* Ru(tmm)(CO)<sub>3</sub>* → Ru(CO)<sub>3</sub>* + tmm* on the Ru(0001) surface, tmm: trimethylenemethane: harmonic transition-state theory on rev-vdW-DF2 (remark: this method missed its lab check on barriers; DFT didn't follow the whole path) base-10 logarithm of the forward reaction rate constant in s⁻¹ at 200 °C 8.4, base-10 logarithm of the forward reaction rate constant in s⁻¹ at 300 °C 9.1, base-10 logarithm of the forward reaction rate constant in s⁻¹ at 400 °C 9.6, log10 of the reverse rate constant in s⁻¹ at 300 °C, per site at unit coverages -0.4, log10 of the reaction probability per gas-surface collision at 300 °C 0.0
* the gas-phase dissociative electron attachment e⁻ + SiMe2(OtBu) → SiMe2⁻ + OtBu: ωB97M-V//ωB97X-D3(BJ) (remark: not checked against measurements) thermochemical threshold at 0 K 3.34 eV
* reaction 2 Ru(dmbd)(CO)3(g) + 3 SiH4(g) → Ru2Si3(s) + 6 C2H2(g) + 6 CO(g) + 10 H2(g), dmbd: 2,3-dimethylbutadiene: ωB97M(2) with measured sublimation enthalpies and rev-vdW-DF2's formation energy of the solid (remark: the same calculation in ωB97M-V missed its lab check) reaction enthalpy at 298 K 14.76 eV
* amorphous 1:3:2 indium-gallium-zinc oxide, O atom (bonded to 2 Ga and 1 Zn; 3.13 Å from the defect) at an O vacancy holding one H (charge -1; as H on metal; the missing O was bonded to 2 In and 1 Ga; nearest metals Ga at 1.8 Å, In at 1.8 Å, In at 2.0 Å, Ga at 3.2 Å and Ga at 3.2 Å): r²SCAN (remark: not checked against measurements; a learned potential made the glass; it may ionize in a larger cell; metals trap two of the electrons, and in HSE06 such forms are almost never as stable as charge +1; without the cell's charged background, about 0.2 eV higher per unit of positive charge; with the core hole its sign may differ) O 1s XPS binding energy shift (initial-state approximation) referenced to the mean of all O sites in the defect-free film 0.33 eV, defect-induced initial-state shift in the O 1s binding energy of the same atom -0.02 eV
* amorphous InGaZnO<sub>4</sub> with a low mass density of 5.53 g cm⁻³, O atom (neighbours Zn at 1.93 Å (which has 4 O), Zn at 2.01 Å (4 O), In at 2.17 Å (5 O), In at 2.43 Å (5 O)), non-defective cell, melt-quench realization 1: HSE06 ΔSCF on r2SCAN geometries (remark: not checked against measurements; a learned potential made the glass) E<sub>B</sub>(O 1s) − ⟨E<sub>B</sub>(O 1s, defect-free film)⟩ 0.04 eV
* a-Al<sub>2</sub>O<sub>3</sub> functionalized with OH at 7.2 groups/nm², C atom (bonded to 3 H and O; one of 4 alike) of intact adsorbed Hf(OMe)4, adsorption density 0.90 nm⁻²: PBEsol ΔSCF on r2SCAN+rVV10 geometries (remark: not checked against measurements; one small patch, and a learned potential made the glass; the surface is metastable, as it has a lower form; partly dissociated, with a bond stretched by over 18%; a bond of the surface opens) C 1s binding energy shift relative to C bonded to 3 H and O in gas-phase Hf(OMe)4 -0.66 eV
* non-crystalline Si<sub>3</sub>N<sub>4</sub> with 4.3 surface NH<sub>2</sub> and 4.3 surface NH per square nanometer, reaction N-H* + MoCl5 → N-MoCl4* + HCl at a full inhibitor layer of 1,2-ethanedithiol (bound by ethanedithiol + NH2* → C2H5S2* + NH3; 3.4 per nm²), A = 1.16 nm² per cell: optB88-vdW//r2SCAN+rVV10 (remark: not checked against measurements; its edge-sharing tetrahedra may be unusually reactive; one patch of a glass that a learned potential made; the reference layer relaxed to a lower form; the slab has a lower form) E<sub>TS</sub> relative to the separated reactants 1.03 eV, activation energy from the adsorbed state 2.21 eV, E<sub>TS</sub>(inhibited) − E<sub>TS</sub>(uninhibited), each at its best site 2.05 eV, reaction energy before product desorption, relative to the separated reactants -0.07 eV, E(separated products) − E(separated reactants) -0.24 eV
* I2 stacking fault on (0001) in a random wurtzite Zn0.667Mg0.333O alloy, without solute segregation: r²SCAN (remark: this method missed its lab check) areal fault energy 114 mJ/m²
* surface reaction CCN(a) → CN(a) + C(a) over Al-terminated CuAl<sub>2</sub>(001) (θ phase): rev-vdW-DF2 (remark: not checked against measurements; the surface itself rearranges) reaction energy for separately adsorbed reactants and products 0.94 eV
* wurtzite AlN with In on 50% of the cation sites, stress-free, one quasi-random Al24In24N48 cell, lowest unconstrained path found for polarization reversal in 48 formula units: r2SCAN+rVV10 average volume per cation in the transition-state structure 25.91 Å3, transition-state c/a ratio 1.630, computed bandgap energy (at the transition state) 1.18 eV
* gas-phase ion-pair formation e⁻ + Te(NH2)(NEtMe) → Te(NH2)⁻ + NEtMe⁺ (rearranged) + e⁻: B2GP-PLYP-D3(BJ)//ωB97X-D3(BJ) (remark: not checked against measurements) thermochemical threshold at 0 K 5.51 eV
* magnesium- and oxygen-doped cubic rocksalt GaN (2.08% of cation sites and 2.08% of anion sites, respectively), relaxed lattice parameters and positions (zero stress), one Ga<sub>47</sub>MgN<sub>47</sub>O SQS, no configurational averaging: r2SCAN+rVV10 effective coordination number of oxygen 6.0, mean bond length of oxygen atoms 2.155 Å